Simulation summary

W in Im-3m, ordered Zn-for-W substitution (1 per 16 W sites), W15Zn cell in Pm-3m, no net charge, uniaxial-stress tension in [100], other stress components zero by r2SCAN meta-GGA => stored elastic energy at 1% elongation 1.9 meV/atom, stored elastic energy at 2.5% elongation 11.2 meV/atom, stored elastic energy at 5% elongation 41.7 meV/atom, stored elastic energy at 7.5% elongation 86.6 meV/atom, stored elastic energy at 10% elongation 140.2 meV/atom, stored elastic energy at 12.5% elongation 197.5 meV/atom
cubic AlSb (aluminum antimonide) in F-43m, tensile loading in the [100] direction, uniaxial stress state by r2SCAN meta-GGA => stored elastic energy at 30% elongation 494.9 meV/atom, stored elastic energy at 32.5% elongation 563.5 meV/atom, stored elastic energy at 33.8% elongation 597.1 meV/atom, stored elastic energy at 35% elongation 629.3 meV/atom
Ag in Fm-3m, in shear on (111) along [1-10], other stresses relaxed by r2SCAN meta-GGA => E_strain at shear strain γ = 17.5% 21.2 meV/atom
cubic ScN (scandium nitride) in Fm-3m, pure shear stress on the (110) plane in the [1-10] direction by r2SCAN meta-GGA (remark: past the first instability in r2SCAN) => E_strain at shear strain γ = 7% 25.8 meV/atom, E_strain at shear strain γ = 10.5% 56.2 meV/atom, E_strain at shear strain γ = 14% 96.0 meV/atom, E_strain at shear strain γ = 17.5% 142.7 meV/atom, E_strain at shear strain γ = 21% 194.1 meV/atom, E_strain at shear strain γ = 24.5% 248.3 meV/atom
Ge in Fd-3m, ordered As-for-Ge substitution (1 per 16 Ge sites), neutral Ge15As supercell, space group F-43m, (111)[11-2] shear, all other stress components relaxed by r2SCAN meta-GGA => E_strain at shear strain γ = 1.4% 0.4 meV/atom, E_strain at shear strain γ = 3.5% 2.3 meV/atom, E_strain at shear strain γ = 7% 8.8 meV/atom, E_strain at shear strain γ = 10.5% 19.2 meV/atom, E_strain at shear strain γ = 14% 33.6 meV/atom, E_strain at shear strain γ = 17.5% 52.0 meV/atom
Nb in Im-3m, in shear on (110) along [1-10], other stresses relaxed by r2SCAN meta-GGA => E_strain at shear strain γ = 1.4% 0.7 meV/atom, E_strain at shear strain γ = 3.5% 4.0 meV/atom
hexagonal ZnS (zinc sulfide) in P63mc, wurtzite-type, sheared along [1-100] on (0001) with the remaining stresses relaxed to zero by r2SCAN meta-GGA => E_strain at shear strain γ = 1.4% 0.3 meV/atom, E_strain at shear strain γ = 3.5% 2.2 meV/atom, E_strain at shear strain γ = 7% 8.8 meV/atom, E_strain at shear strain γ = 10.5% 19.6 meV/atom, E_strain at shear strain γ = 14% 34.4 meV/atom, E_strain at shear strain γ = 17.5% 52.8 meV/atom
cubic GaSb (gallium antimonide) in F-43m, compressed along the [111] axis, cell otherwise free to relax by r2SCAN meta-GGA => deformation energy (0.8% compressive strain) 0.6 meV/atom, deformation energy (2% compressive strain) 3.7 meV/atom, deformation energy (4% compressive strain) 15.2 meV/atom, deformation energy (6% compressive strain) 34.6 meV/atom, deformation energy (8% compressive strain) 61.8 meV/atom, deformation energy (10% compressive strain) 96.3 meV/atom
CdSe in P63mc, wurtzite structure, in tension along [2-1-10], other stresses relaxed by r2SCAN meta-GGA => stored elastic energy at 23.1% elongation 123.5 meV/atom
hexagonal CdS (cadmium sulfide) in P63mc, hexagonal wurtzite, tensile loading parallel to [0001], cell otherwise free to deform by r2SCAN meta-GGA => stored elastic energy at 1% elongation 0.5 meV/atom, stored elastic energy at 2.5% elongation 3.3 meV/atom, stored elastic energy at 5% elongation 13.3 meV/atom, stored elastic energy at 7.5% elongation 30.2 meV/atom, stored elastic energy at 10% elongation 54.0 meV/atom, stored elastic energy at 12.5% elongation 84.2 meV/atom
rhombohedral GeTe in R3m, polar rhombohedral, pulled along [2-1-13], all other stress components relaxed to zero by r2SCAN meta-GGA => stored elastic energy at 1% elongation 0.3 meV/atom, stored elastic energy at 2.5% elongation 1.5 meV/atom, stored elastic energy at 5% elongation 5.0 meV/atom, stored elastic energy at 7.5% elongation 9.8 meV/atom, stored elastic energy at 8.8% elongation 12.5 meV/atom, stored elastic energy at 9.4% elongation 13.9 meV/atom
tetragonal SiO2 in P41212, α-cristobalite structure, tension along [001] under uniaxial stress by r2SCAN meta-GGA (remark: past the peak, where the crystal may have given way; past the first instability in r2SCAN) => stored elastic energy at 52.5% elongation 1095.1 meV/atom